Simulation summary

r2SCAN meta-GGA run on cubic titanium nitride (TiN) (#225), Cr on Ti's site at the top of the slip by 1/2[1-10] on (110) (remark: not checked against measurements) finished: segregation energy at the site closest to the fault plane (negative = bound) = -0.270 eV
r2SCAN+rVV10 on rescaled rev-vdW-DF2 geometries run on Cl in place of one Si atom 3.0 Å below the Co/Si-terminated CoSi(100) surface (remark: the same calculation in rev-vdW-DF2 missed its lab check on pure metals; the slab may have a lower magnetic state; reference state: run without spin, though it may be magnetic) finished: energy of segregation from the corresponding site 4.4 Å deep to this site (negative if favorable) = -0.39 eV
RPBE on r2SCAN geometries run on Mo (Im-3m), Ga on Mo's site at the top of the slip by 1/2[1-11] on (110) (remark: not checked against measurements) finished: segregation energy at the site closest to the fault plane (negative = bound) = -0.534 eV
PBEsol on r2SCAN geometries run on cubic ruthenium aluminide (RuAl) (#221), Mg on Ru's site at the top of the slip by [001] on (110) (remark: not checked against measurements; the straight path's top, though a path that relaxes sideways is lower) finished: segregation energy at the site closest to the fault plane (negative = bound) = -0.421 eV
r2SCAN meta-GGA run on cubic tantalum (Ta) (#229), Ta vacancy at the top of the slip by 1/2[1-11] on (110) (remark: not checked against measurements) finished: segregation energy at the site closest to the fault plane (negative = bound) = -0.626 eV
PBEsol on r2SCAN geometries run on SiC (F-43m), interstitial He at the coherent twin boundary on (111), a rotation twin, charge 0 (remark: not checked against measurements) finished: E_seg at the most favorable fault site, negative for attraction to the fault = -0.533 eV
RPBE on rescaled rev-vdW-DF2 geometries run on substitutional Ru at the Al site 2.1 Å below the Al/Co-terminated CoAl(110) surface (remark: the same calculation in rev-vdW-DF2 missed its lab check on pure metals; magnetic, but relaxed without spin; reference state: magnetic, but relaxed without spin) finished: energy of segregation from the corresponding site 4.1 Å deep to this site (negative if favorable) = -0.41 eV
PBEsol on r2SCAN geometries run on cubic copper (Cu) (#225), La on Cu's site at the intrinsic stacking fault on (111) (remark: not checked against measurements) finished: segregation energy at the site closest to the fault plane (negative = bound) = -0.134 eV